Calculated properties

bare (001) surface of C54-TiSi$_{2}$, surface Ti atom (bonded to 6 Si, and to N of the adsorbate; 0.1 Å below the adsorbate-free surface's top heavy atom) beside intact adsorbed N2, at a coverage of 0.64/nm² by r2SCAN ΔSCF on r2SCAN+rVV10 geometries (remark: its lab check passed, but had no case like this; the thin slab distorts; the surface is metastable, as it has a lower form; a bond of the surface opens) -> core-level Ti 2p3/2 binding-energy shift (relative to the substrate's own line) 0.45 eV, initial-state part of the Ti 2p3/2 shift (relative to the substrate's own line) 0.71 eV, final-state (screening) part of the Ti 2p3/2 shift (relative to the substrate's own line) -0.26 eV
clean TiN(100) slab, surface Ti atom (bonded to 5 N, and to F of the adsorbate; 0.1 Å above the adsorbate-free surface's top heavy atom) beside reacted hexafluorobutadiene (split into C4F5 (on Ti) and F (on Ti)), at a coverage of 0.86/nm² by r2SCAN ΔSCF on r2SCAN+rVV10 geometries (remark: its lab check passed, but had no case like this; other products may be lower) -> core-level Ti 2p3/2 binding-energy shift (relative to the substrate's own line) 0.92 eV, initial-state part of the Ti 2p3/2 shift (relative to the substrate's own line) 0.86 eV, final-state (screening) part of the Ti 2p3/2 shift (relative to the substrate's own line) 0.06 eV
hydroxylated anatase TiO$_{2}$(001) surface (4.7 terminal OH/nm²), surface Ti atom (bonded to 5 O, and to O of the adsorbate; 1.5 Å below the adsorbate-free surface's top heavy atom) beside the adsorbed product of the step O-H* + MoO2Cl2 → O-MoO2Cl* + HCl, at a coverage of 0.78/nm² by r2SCAN ΔSCF on r2SCAN+rVV10 geometries (remark: its lab check passed, but had no case like this; the real surface's full reconstruction is left out; the product may have lower forms; less sure for a transition metal in a compound) -> core-level Ti 2p3/2 binding-energy shift (relative to the substrate's own line) -0.14 eV, initial-state part of the Ti 2p3/2 shift (relative to the substrate's own line) -0.25 eV, final-state (screening) part of the Ti 2p3/2 shift (relative to the substrate's own line) 0.11 eV